{"compound": "U2Ir2Sn", "space_group": "No. 127", "method": "r²SCAN", "remark": "doubtful", "ΔE_f [eV per atom]": -0.65}
{"compound": "Ba3Mg2Cu2Sb4", "space_group": "No. 164", "system": "Bi on the Sb site (Bi_Sb) (4-fold site), 1-in-16 replacement", "method": "r²SCAN", "substitution energy E_sub [eV]": 0.48}
{"compound": "Ir3Co", "space_group": "No. 187", "system": "(11-20) surface plane, d_slab = 8.1 Å", "method": "HSE06", "DOS near E_F (about ±0.2 eV) [states/eV per atom]": 0.652, "spin polarization near the Fermi level [%]": -0.51, "maximum site-projected spin moment [μB]": 2.324}
{"compound": "Cd2SeTe", "space_group": "No. 129", "system": "(100) surface plane, d_slab = 6.2 Å", "method": "LDA", "remark": "doubtful", "DOS near E_F (about ±0.2 eV) [states/eV per atom]": 0.428}